DFT results

rVV10 predicts that MgOCl [C2/m, No. 12] (remark: doubtful) has a m_e* of 0.80 m₀.